Q: What does r²SCAN give for MoCrNiRh (space group Pmmm)?
A: The electric field gradient Vzz at Mo is -1.23 ×10²¹ V/m², the asymmetry parameter of the electric field gradient at Mo is 0.31, the magnitude of the Mo quadrupole coupling constant is 0.653 MHz, the highest nuclear quadrupole resonance frequency of molybdenum is 0.192 MHz, the electric field gradient Vzz at Cr is -1.35 ×10²¹ V/m² and the asymmetry parameter of the electric field gradient at Cr is 0.57.

Task: estimate the r²SCAN+rVV10 result for grumiplucite (Bi₂HgS₄) (space group C2/m).
Answer: first-order pressure coefficient of the electronic gap -124 meV/GPa, computed volume deformation potential of the band gap aV 4.48 eV, computed rate of change of the minimum vertical gap with the natural logarithm of volume 4.48 eV and B 36.1 GPa

Q: What does r²SCAN give for ordered Mg₀.₅Hg₀.₅S (space group Cm)?
A: The stiffness matrix element C46 is -0.2 GPa.

Q: What does r²SCAN shifted to the HSE06 gap give for K₂Cu(SeO₃)₂ (space group C2/m)?
A: The long-wavelength limit of the optical refractive index n∞ is 1.76, the ε∞ is 3.12, the real part of the complex refractive index at 589 nm is 1.79, the birefringence in the long-wavelength limit is 0.210, the Δn at 589 nm is 0.236 and the Abbe value is 35.

Task: estimate the r²SCAN result for Ag₆SbO₆ (space group P3̄1c).
Answer: closest Sb–O contact distance 2.01 Å and closest Ag–O contact distance 2.10 Å

Task: estimate the r²SCAN+rVV10 result for ordered Hg₀.₂Cd₀.₈Po (space group R3m).
Answer: mean Hg Bader volume 32.4 Å³, mean Cd Bader volume 26.9 Å³ and mean Po Bader volume 47.6 Å³

Q: What does r²SCAN+rVV10 shifted to the HSE06 gap give for AlTeI (space group C2/m)?
A: The computed absorption onset energy minus bandgap is 0.35 eV, the direct absorption onset at α = 10 μm⁻¹ is 3.85 eV, the α_direct at λ = 589 nm is 0.00 per μm and the limiting efficiency of a 0.5-micrometre-thick solar cell based on the direct absorption spectrum is 5.7 %.

Task: estimate the r²SCAN+U result for Cr₂ZrTaO₈ (space group Cmmm).
Answer: orbital-resolved DOS at EF for Cr 3d (eV⁻¹ per Cr atom) 0.69, orbital-resolved DOS at EF for Zr 4d (eV⁻¹ per Zr atom) 0.043, orbital-resolved DOS at EF for Ta 5d (eV⁻¹ per Ta atom) 0.036 and orbital-resolved DOS at EF for O 2p (eV⁻¹ per O atom) 0.19

Q: What does r²SCAN give for Cu₂MgSnSe₄ (space group I4̄2m)?
A: The stiffness matrix element C11 is 76.7 GPa, the stiffness matrix element C12 is 52.2 GPa, the stiffness matrix element C13 is 49.8 GPa, the stiffness matrix element C33 is 77.8 GPa, the stiffness matrix element C44 is 30.4 GPa and the stiffness matrix element C66 is 33.7 GPa.

Task: estimate the r²SCAN result for Hf6CN5 (space group C2/m).
Answer: imaginary part of the interband dielectric function at 3 eV 1.2 and imaginary part of the interband dielectric function at 5 eV 4.0

Task: estimate the r²SCAN+U result for Li₅VO₄F (space group Cc).
Answer: electric field gradient Vzz at V 4.15 ×10²¹ V/m², asymmetry parameter of the electric field gradient at V 0.37, magnitude of the V quadrupole coupling constant 5.21 MHz, highest nuclear quadrupole resonance frequency of vanadium 1.10 MHz, electric field gradient Vzz at F -0.68 ×10²¹ V/m² and asymmetry parameter of the electric field gradient at F 0.59

Q: What does r²SCAN+U+rVV10 give for KAgMoBr6 (space group C2/c)?
A: The electric field gradient Vzz at K is -1.16 ×10²¹ V/m², the asymmetry parameter of the electric field gradient at K is 0.12, the magnitude of the K quadrupole coupling constant is 1.68 MHz, the highest nuclear quadrupole resonance frequency of potassium is 0.844 MHz, the electric field gradient Vzz at Ag is -9.10 ×10²¹ V/m² and the asymmetry parameter of the electric field gradient at Ag is 0.06.

Task: estimate the r²SCAN result for ScPt₂Sn (space group Pmmn).
Answer: real part of the dielectric function at 633 nm 0.52 and optical dielectric constant (imaginary part, 633 nm) 17

Task: estimate the r²SCAN result for Na₂Mo₂O₇ (space group P1̄).
Answer: computed electronic band gap 4.2 eV

Task: estimate the r²SCAN result for Fe₇Ir (space group I4/mmm).
Answer: density 9.90 g/cm³

Q: What does r²SCAN give for NpNiAsN (space group P4/nmm)?
A: The N(EF) including spin-orbit coupling is 0.64 per eV per atom.